First-principles data

Task: estimate the r²SCAN ΔSCF on r²SCAN+rVV10 geometries result for an O atom (in C4H10AlO4; bonded to C and Al; accepting an H bond from O) of the adsorbed product of the step O-AlMe(OiPr)* + O3 → O-Al(OiPr)(CH2-OOOH)* (earlier: AlMe2(OiPr) monomer binds at O-H and loses Me as CH4) on (101)-oriented α-cristobalite SiO2 with a single-silanol surface concentration of 4.9 × 10¹⁴ cm⁻² (adsorbate coverage of 0.61 per nm²) (remark: its lab check passed, but had no case like this; the product may have lower forms).
Answer: EB(O 1s) (adsorbate-free surface E_vac = 0, calibrated to one experimental line) 536.91 eV, O 1s binding energy shift relative to the substrate peak -1.06 eV, initial-state contribution to the O 1s core-level shift relative to the substrate peak -0.83 eV and final-state term of ΔEB(O 1s) relative to the substrate peak -0.23 eV

Task: estimate the HSE06 ΔSCF on r²SCAN+rVV10 geometries result for a surface O atom (bonded to 2 Hf, and to C of the adsorbate; level with the adsorbate-free surface's top heavy atom) beside intact adsorbed HCOOH on clean (-111) face of HfO2 in the monoclinic phase (adsorbate coverage of 0.76 per nm²) (remark: its lab check passed, but had no case like this; at best metastable, as a reacted form is lower).
Answer: EB(O 1s) (adsorbate-free surface E_vac = 0, calibrated to one experimental line) 536.69 eV and O 1s binding energy shift relative to the substrate peak 1.21 eV

Q: What does HSE06 ΔSCF on r²SCAN+rVV10 geometries give for an O atom (bonded to C, and to Zn of the surface) of intact adsorbed CoCp(CO)2 on bare, unpassivated amorphous InGaZnO4 (adsorbate coverage of 0.86 per nm²) (remark: its lab check passed, but had no case like this; one small patch, and a learned potential made the glass; a bond of the surface opens)?
A: The EB(O 1s) (adsorbate-free surface E_vac = 0, calibrated to one experimental line) is 537.29 eV and the O 1s binding energy shift relative to the substrate peak is 1.25 eV.

Q: What does PBEsol ΔSCF on r²SCAN+rVV10 geometries give for a surface O atom (bonded to Al, and to B of the adsorbate; 0.3 Å above the adsorbate-free surface's top heavy atom) beside the adsorbed product of the step O-H* + BCl3 → O-BCl2* + HCl on hydroxylated α-Al2O3(0001) (15.3 bridging OH/nm²) (adsorbate coverage of 0.73 per nm²) (remark: its lab check passed, but had no case like this; the product may have lower forms)?
A: The EB(O 1s) (adsorbate-free surface E_vac = 0, calibrated to one experimental line) is 536.24 eV and the O 1s binding energy shift relative to the substrate peak is 1.90 eV.